compound; symmetry; method; result
K₂Fe(SO₄)₂·2H₂O; P-1; r2SCAN+U; "NN H–O separation 0.97 Å; NN S–O separation 1.47 Å; NN Fe–O separation 2.09 Å; NN K–O separation 2.74 Å"
A15 V₃Ge; -; r2SCAN; "distance between nearest vanadium atoms 2.37 Å; NN V–Ge separation 2.65 Å"
francium americium telluride (FrAmTe₄); P4/nbm; r2SCAN+rVV10; "distance between nearest tellurium atoms 2.79 Å; NN Am–Te separation 3.27 Å; NN Fr–Te separation 3.98 Å"
strontium tin vanadium oxide (SrSnV₂O₈); P-3m1; r2SCAN; "NN V–O separation 1.63 Å; NN Sn–O separation 2.03 Å; NN Sr–O separation 2.64 Å"
strontium dysprosium copper oxide (SrDy₂CuO₅); Pnma; r2SCAN; "NN Cu–O separation 1.95 Å; NN Dy–O separation 2.26 Å; NN Sr–O separation 2.45 Å"
nickel manganese tantalum oxide (NiMnTaO₆); P4₂nm; r2SCAN+U; "NN Mn–O separation 1.87 Å; NN Ni–O separation 1.92 Å; NN Ta–O separation 1.96 Å"
barium tin sulfide (Ba₂SnS₄); Ama2; r2SCAN+rVV10; "NN Sn–S separation 2.40 Å; NN Ba–S separation 3.00 Å"
nickel phosphide (NiP₄); P2₁/c; r2SCAN; "distance between nearest phosphorus atoms 2.21 Å; NN Ni–P separation 2.30 Å"
cobalt rhenium fluoride (CoReF₆); R-3; r2SCAN+U; "NN Re–F separation 1.96 Å; NN Co–F separation 2.03 Å"
Ti-Nb-Cr compound TiNb₁₄Cr; Cmmm; r2SCAN; "distance between nearest niobium atoms 2.80 Å; NN Nb–Cr separation 2.82 Å; NN Ti–Nb separation 2.83 Å"
Sc-Cu-In compound Sc₁₂Cu₆In; Im-3; r2SCAN; "distance between nearest copper atoms 2.36 Å; NN Sc–Cu separation 2.51 Å; NN Sc–In separation 3.20 Å"
Ag5In2O6; P-31m; r2SCAN; "NN Ag–O separation 2.06 Å; NN In–O separation 2.17 Å"